cobalt monosilicide (#198), point defect Sb_Co by LAK + defect scattering theory (remark: not checked against measurements; only the initial slope, as a whole at.% may add far less; may not be converged with the cell's size) => dilute-limit defect resistivity per at.% 5380 μΩ cm per at.%
ruthenium (#194), point defect Si_Ru by r2SCAN + defect scattering theory => Tr(Δρ0)/(3c) (c → 0) 7.57 μΩ cm per at.%, specific residual resistivity along the a axis (dilute limit) 7.94 μΩ cm per at.%, dilute-limit defect resistivity per at.% for current along c 6.81 μΩ cm per at.%
hafnium disilicide (#63), off-center O_Si, Si 4c site with nearest-neighbor Si at 2.58 Å by LAK + defect scattering theory (remark: not checked against measurements) => Tr(Δρ0)/(3c) (c → 0) 60.9 μΩ cm per at.%
ScAl2 (#227), point defect v_Sc by r2SCAN + defect scattering theory (remark: not checked against measurements) => dilute-limit defect resistivity per at.% 28.4 μΩ cm per at.%
ruthenium aluminide (#221), point defect C_i by LAK + defect scattering theory (remark: not checked against measurements) => dilute-limit defect resistivity per at.% 3.71 μΩ cm per at.%
Al3Sc (Pm-3m), W on Sc's site by PBEsol + defect scattering theory (remark: not checked against measurements) => dilute-limit defect resistivity per at.% 12.6 μΩ cm per at.%
iridium (#225), point defect Zn_Ir by LAK + defect scattering theory => dilute-limit defect resistivity per at.% 4.03 μΩ cm per at.%
nickel monoaluminide (#221), point defect Ru_Al by LAK + defect scattering theory (remark: not checked against measurements) => dilute-limit defect resistivity per at.% 12.8 μΩ cm per at.%
cobalt disilicide (#225), point defect Cr_i by PBEsol + defect scattering theory (remark: not checked against measurements; the functionals differ widely) => dilute-limit defect resistivity per at.% 11.4 μΩ cm per at.%
Al3Y (P63/mmc), interstitial N by PBEsol + defect scattering theory (remark: not checked against measurements) => Tr(Δρ0)/(3c) (c → 0) 41.1 μΩ cm per at.%
LuAl3 (#221), point defect Lu_Al by r2SCAN + defect scattering theory (remark: not checked against measurements) => dilute-limit defect resistivity per at.% 17.1 μΩ cm per at.%
palladium monosilicide (#62), off-center O_Si by RPBE + defect scattering theory (remark: not checked against measurements) => Tr(Δρ0)/(3c) (c → 0) 37.4 μΩ cm per at.%
AlCu (C2/m), off-center substitutional Cl at the Al site, Al(4i) site with dNN = 2.43 Å (to Cu), cell angle β = 125° by PBEsol + defect scattering theory (remark: not checked against measurements) => Tr(Δρ0)/(3c) (c → 0) 23.0 μΩ cm per at.%
TiAl2 (#65), point defect v_Ti, with b the longer of the a and b axes by LAK + defect scattering theory (remark: not checked against measurements) => Tr(Δρ0)/(3c) (c → 0) 49.1 μΩ cm per at.%
TiSi2 (Fddd), Nb on Si's site, with a the shortest axis and c the longest by PBEsol + defect scattering theory (remark: not checked against measurements) => Tr(Δρ0)/(3c) (c → 0) 30.6 μΩ cm per at.%
AlMo3 (#223), off-center C_Mo by PBEsol + defect scattering theory (remark: not checked against measurements) => dilute-limit defect resistivity per at.% 38.9 μΩ cm per at.%